At the r²SCAN+rVV10 level, a Cl atom (bonded to 3 Co of the surface; one of 2 alike) of the adsorbed product of the step TiCl3* → TiCl2* + Cl* (earlier: TiCl4 dissociates at its bond to Cl) on pristine Co(0001) (1.19 nm⁻² coverage) (remark: the product may have lower forms) shows a min. Cl-Co bond length (to surface) of 2.30 Å, a longest Cl–Co bond length to the surface of 2.36 Å and a vertical distance above the highest heavy atom of the adsorbate-free surface of 1.9 Å.